- trigonal silicon carbide in P3m1, pressurized to 7.5 GPa: DFT (PBEsol) volumetric strain -3.134 %
- white tin (tin), pressurized to 1 GPa: DFT (PBEsol) volumetric strain -1.697 %